At the r2SCAN meta-GGA level, zinc-blende aluminum antimonide (+3% (111) biaxial strain) shows an energy relative to the unstrained cell of 18.73 meV/atom and a mean in-plane stress, positive in tension of 3.392 GPa.
According to PET-OMat-S (machine-learned potential), ZrTiGeSi3 (space group C2) (-3% biaxial strain in the (001) plane) has an energy relative to the unstrained cell of 25.33 meV/atom and a mean in-plane stress, positive in tension of -9.007 GPa.
According to DFT (PBE), monoclinic hafnium silicate (space group P2$_1$) (-3% (001) biaxial strain) (remark: doubtful: it includes the strain energy of another functional's geometry) has an energy relative to the unstrained cell of 6.129 meV/atom.
At the rigid-ion Morse (force field) level, cubic lithium oxide (space group Fm$\bar{3}$m) (-1.6% (111) biaxial strain) shows an energy relative to the unstrained cell of 3.241 meV/atom and a mean in-plane stress, positive in tension of -4.038 GPa.
At the DFT (PBEsol) level, orthorhombic ordered GaP$_{0.75}$Sb$_{0.25}$ (space group Amm2) (+1.5% axial strain in the [100] direction) shows an energy relative to the unstrained cell of 1.707 meV/atom and a uniaxial stress, positive in tension of 1.657 GPa.
At the r2SCAN meta-GGA level, monoclinic InCu$_7$O$_4$ (space group C2/m) (+0.75% (001) biaxial strain) shows an energy relative to the unstrained cell of 0.191 meV/atom and a mean in-plane stress, positive in tension of 0.282 GPa.
At the SevenNet-l3i5 (machine-learned potential) level, orthorhombic ordered Ta$_{0.5}$Nb$_{0.5}$Ni$_3$ (space group Pmm2) (-1.5% (100) biaxial strain) shows an energy relative to the unstrained cell of 5.849 meV/atom and a mean in-plane stress, positive in tension of -5.217 GPa.
At the DFT (PBE) level, InGaScAlO6 (space group Cm) (+3% uniaxial strain along [010], other dimensions held) shows an energy relative to the unstrained cell of 8.932 meV/atom and a uniaxial stress, positive in tension of 7.826 GPa.
According to PET-OMat-S (machine-learned potential), orthorhombic ZrNb$_3$ (space group Cmmm) (-2.4% (001) biaxial strain) has an energy relative to the unstrained cell of 6.852 meV/atom and a mean in-plane stress, positive in tension of -2.226 GPa.
At the r²SCAN+rVV10 level, In3GaTe2Se2 (space group P3m1) (-4.5% uniaxial strain along [1-100]) shows an energy relative to the unstrained cell of 12.30 meV/atom and a uniaxial stress, positive in tension of -2.787 GPa.
At the PET-OMat-S (machine-learned potential) level, tetragonal PdZnAl$_4$ (space group I422) (+2.4% (100) biaxial strain) shows an energy relative to the unstrained cell of 6.405 meV/atom and a mean in-plane stress, positive in tension of 2.520 GPa.
According to SevenNet-l3i5 (machine-learned potential), tetragonal ordered Hf$_{0.5}$Zr$_{0.25}$Ti$_{0.25}$O$_2$ (space group P$\bar{4}$2m) (-1.5% (001) biaxial strain) has an energy relative to the unstrained cell of 6.091 meV/atom and a mean in-plane stress, positive in tension of -6.003 GPa.
According to DFT (PBEsol), rhombohedral HfSi$_2$N$_4$ (space group R3m) (-1% (11$\bar{2}$0) biaxial strain) has an energy relative to the unstrained cell of 1.889 meV/atom and a mean in-plane stress, positive in tension of -2.898 GPa.
According to PBE+D3(BJ), HfZrCl8 (space group P2) (-1% biaxial strain in the (100) plane) has an energy relative to the unstrained cell of 0.878 meV/atom and a mean in-plane stress, positive in tension of -0.238 GPa.
At the PET-OMat-S (machine-learned potential) level, cubic potassium zinc fluoride (-1.5% axial strain in the [001] direction) shows an energy relative to the unstrained cell of 0.988 meV/atom and a uniaxial stress, positive in tension of -1.499 GPa.
According to DFT (PBE), wurtzite gallium nitride (+2.4% (11$\bar{2}$0) biaxial strain) has an energy relative to the unstrained cell of 14.79 meV/atom and a mean in-plane stress, positive in tension of 8.294 GPa.
According to r2SCAN meta-GGA, monoclinic ordered Sn$_{1.5}$GeSi$_{0.5}$N$_4$ (space group Pm) (ε$_{biax}$ = +2% in the (001) plane, all other strains zero) (remark: doubtful) has an energy relative to the unstrained cell of 11.79 meV/atom.
According to r2SCAN meta-GGA, tetragonal ordered Si$_{0.5}$Ge$_{0.25}$Sn$_{0.25}$ (space group P$\bar{4}$m2) (uniaxial [001] strain of -3%, laterally clamped) has an energy relative to the unstrained cell of 8.707 meV/atom and a uniaxial stress, positive in tension of -3.841 GPa.
According to RPBE, wurtzite beryllium telluride (-1.5% (0001) biaxial strain) has an energy relative to the unstrained cell of 4.967 meV/atom and a mean in-plane stress, positive in tension of -2.128 GPa.
According to PET-MAD-S 1.6 (machine-learned potential), spinel LiTi2O4 (space group Fd-3m) (+3% biaxial strain in the (001) plane) has an energy relative to the unstrained cell of 12.18 meV/atom and a mean in-plane stress, positive in tension of 6.018 GPa.
According to PET-MAD-S 1.6 (machine-learned potential), Ta2WCN2 (space group Amm2) (+2.4% biaxial strain in (100), no Poisson relaxation) has an energy relative to the unstrained cell of 25.04 meV/atom and a mean in-plane stress, positive in tension of 15.29 GPa.
According to PET-OMAD-S (machine-learned potential), a sheet of WMo2ReS8 (-1.2% biaxial strain in its plane) has an energy relative to the unstrained cell of 3.880 meV/atom and a mean in-plane stress, positive in tension of -1.901 N/m.
At the SevenNet-l3i5 (machine-learned potential) level, orthorhombic Ag$_2$CuSn (space group Pmm2) (+2% axial strain in the [010] direction) shows an energy relative to the unstrained cell of 0.614 meV/atom and a uniaxial stress, positive in tension of 0.510 GPa.
According to SevenNet-0 (machine-learned potential), CsCl-type CuZr (-0.5% axial strain in the [110] direction) has an energy relative to the unstrained cell of 0.051 meV/atom and a uniaxial stress, positive in tension of -0.186 GPa.
According to GFN1-xTB (tight binding), V6CN5 (space group P2/m) (+2% biaxial strain in the (001) plane) has an energy relative to the unstrained cell of 7.020 meV/atom and a mean in-plane stress, positive in tension of 5.703 GPa.
At the PET-MAD-S 1.6 (machine-learned potential) level, IrRh (space group Pmmm) (-1.5% uniaxial strain along [001]) shows an energy relative to the unstrained cell of 4.678 meV/atom and a uniaxial stress, positive in tension of -7.247 GPa.
According to PET-OMat-S (machine-learned potential), monoclinic TaVO$_5$ (space group P2$_1$/m) (-2% axial strain in the [100] direction) has an energy relative to the unstrained cell of 3.281 meV/atom and a uniaxial stress, positive in tension of -5.164 GPa.
At the PET-MAD-S 1.6 (machine-learned potential) level, monoclinic Ge$_4$Si$_3$C (space group Cm) (-1.2% (001) biaxial strain) shows an energy relative to the unstrained cell of 2.999 meV/atom and a mean in-plane stress, positive in tension of -2.207 GPa.
According to rev-vdW-DF2, trigonal ordered WSe$_{0.5}$Te$_{1.5}$ (space group P3m1) (uniaxial [1$\bar{1}$00] strain of -4.5%, laterally clamped) has an energy relative to the unstrained cell of 25.37 meV/atom and a uniaxial stress, positive in tension of -7.823 GPa.
According to rigid-ion Morse (force field), Sr3ZrTi2O9 (space group P4/mmm) (+2.4% biaxial strain in the (001) plane, other dimensions held) has an energy relative to the unstrained cell of 17.37 meV/atom and a mean in-plane stress, positive in tension of 8.358 GPa.
At the AM05 level, rhombohedral ordered Ga$_{0.5}$Al$_{1.5}$O$_3$ (space group R3) (-3% axial strain in the [0001] direction) (remark: doubtful: it includes the strain energy of another functional's geometry) shows an energy relative to the unstrained cell of 3.254 meV/atom.
According to PET-OMAD-S (machine-learned potential), monoclinic ordered TiGe$_{0.25}$Si$_{1.75}$ (space group C2) (-1.5% axial strain in the [001] direction) has an energy relative to the unstrained cell of 3.564 meV/atom and a uniaxial stress, positive in tension of -5.566 GPa.